formula	case	functional	remark	energy of solution of Nd from hexagonal Nd2O3, releasing monoclinic ZrO2 [eV per Nd]	dopant-induced shift in the vacuum-level step ΔE_vac (dopant side minus far side) [eV]
free-standing (-111) slab of monoclinic (P21/c) ZrO2 with 6 cation layers	bare, defects per 44 Å²: 2 Nd on Zr and 1 V_O, dopant position: cation layer 1 (surface)	r2SCAN on r2SCAN+rVV10 geometries	not checked against measurements	-0.423	-1.29